DFT results

r²SCAN+U shifted to the HSE06 gap gives SrNiCr2O8 (space group R-3) an energy at which direct absorption first reaches 1 per micrometre of 3.67 eV, a calculated absorption onset relative to the band gap of 0.04 eV, an energy at which direct absorption first reaches 10 per micrometre of 4.00 eV, a direct contribution to the absorption coefficient at 589 nm of 0.00 per μm and a η_max of an ideal 0.5 μm thick solar cell (direct transitions only) of 0.6 %.

r2SCAN gives Ce5Al (space group P6/mmm, hexagonal) an imaginary part of the dielectric constant due to interband transitions at 0.5 eV of 104, an imaginary part of the dielectric constant due to interband transitions at 0.75 eV of 73, an imaginary part of the dielectric constant due to interband transitions at 1 eV of 60, an imaginary part of the dielectric constant due to interband transitions at 1.25 eV of 50, an imaginary part of the dielectric constant due to interband transitions at 1.5 eV of 43 and an imaginary part of the dielectric constant due to interband transitions at 2 eV of 31.

r2SCAN predicts that Ag2Sb (space group C2/m) has a worst-axis ρ_0λ of 22.6 ×10⁻¹⁶ Ω m².

r2SCAN predicts that Pd5Te (space group C2/m, monoclinic) has an average volume per atom of 16 Å³ per atom.